First-principles data

Compound & Case & Method & Remark & Result \\
\hline
polar orthorhombic (Pca21) ZrO2 with Ba on 3.12% of the cation sites and W on 3.12% of the cation sites & stress-free, one quasi-random Zr30BaWO64 cell, lowest unconstrained path found for polarization reversal in 32 formula units & HSE06 on r²SCAN+rVV10 geometries & - & theoretical band-gap energy (at the transition state) 4.4 eV \\
wurtzite AlN with Mg on 8.33% of the cation sites and Hf on 8.33% of the cation sites & (0001) film at -2% biaxial strain, one quasi-random Al40Mg4Hf4N48 cell, lowest unconstrained path found for polarization reversal in 48 formula units & HSE06 on r²SCAN+rVV10 geometries & - & theoretical band-gap energy (at the transition state) 3.7 eV \\
CaO:Ba (rock salt, 2 Ba_Ca in 16 f.u.) & one quasi-random cell, stress-free, space group Fmmm & HSE06 on r²SCAN+rVV10 geometries & not checked against measurements & theoretical band-gap energy 4.8 eV \\
polar orthorhombic (Pca21) HfO2 with Gd on 6.25% of the cation sites and compensating vacancies on 1.56% of the O sites & (001) film at -2% biaxial strain, one quasi-random Hf30Gd2O63 cell, uniform polarization reversal with the polar and spacer layers swapping roles & HSE06 on r²SCAN+rVV10 geometries & 4f levels left out & theoretical band-gap energy (at the transition state) 5.3 eV \\
polar orthorhombic (Pca21) ZrO2 with Ho on 12.5% of the cation sites and compensating vacancies on 3.12% of the O sites & stress-free, one quasi-random Zr28Ho4O62 cell & LDA & not checked against measurements; a more distorted form of the stress-free polar phase is lower; 4f levels left out & theoretical band-gap energy (counting any defect levels) 3.4 eV \\
polar orthorhombic ZrO2 (space group Pca2_1) with 3.12% of the cations replaced by Y and 1.56% of the anions replaced by H & stress-free, one quasi-random Zr31YO63H cell & HSE06 on r²SCAN+rVV10 geometries & not checked against measurements & theoretical band-gap energy (counting any defect levels) 5.5 eV \\
stack of two WSSe monolayers with opposing dipoles (S-W-Se/Se-W-S) in the AbA BcB arrangement & at +2% biaxial strain, sites lettered from the bottom, anions in capitals & rev-vdW-DF2 & not checked against measurements & theoretical band-gap energy 1.2 eV \\
rock salt GaN with Mg on 25% of the cation sites and W on 8.33% of the cation sites & stress-free, one quasi-random Ga32Mg12W4N48 cell & PBEsol & the same calculation in HSE06 missed its lab check & theoretical band-gap energy (counting any defect levels) 1.5 eV \\
Sr/Ta co-substituted HfO2 (monoclinic, P21/c) with cation fractions of 3.12% and 6.25%, respectively & stress-free, one quasi-random Hf29Ta2SrO64 cell & LDA & not checked against measurements & theoretical band-gap energy (counting any defect levels) 3.6 eV \\
rock salt AlN with Fe on 8.33% of the cation sites & stress-free, one quasi-random Al44Fe4N48 cell & HSE06 on r²SCAN+rVV10 geometries & this method missed its lab check; a structure wasn't relaxed in its final electronic state; an electronic state is unsure & theoretical band-gap energy (counting any defect levels) 1.9 eV \\
wurtzite AlN with Zr on 6.25% of the cation sites and compensating vacancies on 2.08% of the cation sites & (0001) film at +1% biaxial strain, one quasi-random Al44Zr3N48 cell, uniform polarization reversal through the layered hexagonal structure & HSE06 on r²SCAN+rVV10 geometries & - & theoretical band-gap energy (at the transition state) 3.6 eV \\
tetragonal (P42/nmc) HfO2 with Lu on 6.25% of the cation sites and compensating vacancies on 1.56% of the O sites & clamped to the polar phase's (111) plane at -2% biaxial strain, in its own lowest orientation, one quasi-random Hf30Lu2O63 cell & r2SCAN & not checked against measurements; the tetragonal cell is distorted, and is tetragonal only on average & theoretical band-gap energy (counting any defect levels) 4.7 eV \\
Pca2₁ Hf0.5Zr0.5O2 with 12.5% Ce on the cation sites & clamped to the polar phase's (111) plane at 0% biaxial strain, in its own lowest orientation, one quasi-random Hf14Zr14Ce4O64 cell & LDA & not checked against measurements & theoretical band-gap energy (counting any defect levels) 2.1 eV \\
Si/Ti co-substituted HfO2 (monoclinic, P21/c) with cation fractions of 6.25% and 6.25%, respectively & stress-free, one quasi-random Hf28Si2Ti2O64 cell & PBEsol & not checked against measurements; a more distorted form of the stress-free monoclinic phase is lower & theoretical band-gap energy (counting any defect levels) 3.0 eV \\
P42/nmc tetragonal HfO2 containing 3.12% aluminum and 3.12% phosphorus on the metal sites & stress-free, one quasi-random Hf30AlPO64 cell & HSE06 & not checked against measurements; the tetragonal cell is distorted, and is tetragonal only on average & theoretical band-gap energy (counting any defect levels) 6.1 eV \\
polar orthorhombic (Pca21) Hf0.5Zr0.5O2 with Sc on 9.38% of the cation sites and P on 9.38% of the cation sites & stress-free, one quasi-random Hf13Zr13Sc3P3O64 cell, lowest unconstrained path found for polarization reversal in 32 formula units & HSE06 on r²SCAN+rVV10 geometries & - & theoretical band-gap energy (at the transition state) 5.3 eV \\